Q: What does HSE06 on r2SCAN geometries give for an In atom (bonded to 5 O and 1 H; to 6 O without the defect; 2.32 Å from the defect) at an O vacancy holding two H (charge 0; as two H on metals; the missing O was bonded to 3 In; nearest metals In at 2.0 Å, In at 2.3 Å, In at 2.5 Å, Zn at 2.9 Å and In at 3.4 Å) in amorphous In-Zn oxide (In:Zn = 5:1) (remark: such values missed their lab check, which had only other elements; a learned potential made the glass)?
A: The indium-115 quadrupolar coupling C_Q is -318 MHz.

Q: What does r2SCAN-D4/SMD//B3LYP-D4 with 12 explicit outer waters give for the reaction of [Cr(C2H4NO2)(H2O)4]²⁺ with C2H4NO2⁻ in water to give [Cr(C2H4NO2)2(H2O)2]⁺ and 2 H2O (ligand, in any protonation state: glycinate) (remark: the same calculation in ωB97M-V/SMD missed its lab check; the method's mean absolute error on like measurements is 2.9 log units)?
A: The log10 of the stability constant at 25 °C is 8.2.

Task: estimate the binary-encounter-Bethe (BEB) theory on G0W0 levels//ωB97X-D3(BJ) result for gaseous Mg(O2CH) (name: (formato)magnesium) (remark: not checked against measurements).
Answer: electron-impact total ionization cross section (TICS) at 50 eV 7.49 Å², electron-impact total ionization cross section (TICS) at 70 eV 7.88 Å², electron-impact total ionization cross section (TICS) at 100 eV 7.70 Å², electron-impact total ionization cross section (TICS) at 200 eV 6.23 Å², electron-impact total ionization cross section (TICS) at 500 eV 3.74 Å² and electron-impact total ionization cross section (TICS) at 1000 eV 2.29 Å²

Q: What does HSE06 give for the point defect Os(Cd) in CdTe (total magnetic moment 0 μB for q = +2 and 1 μB for q = +1) (remark: such barriers missed their lab check, and real ones can be far lower)?
A: The electron capture barrier from Marcus theory (initial charge state +2) is 0.55 eV, the height of the crossing point above the initial-state minimum in the configuration coordinate diagram, hole capture at q = +1 is 0.03 eV and the Marcus barrier height for hole trapping at the defect with charge +1 is 0.03 eV.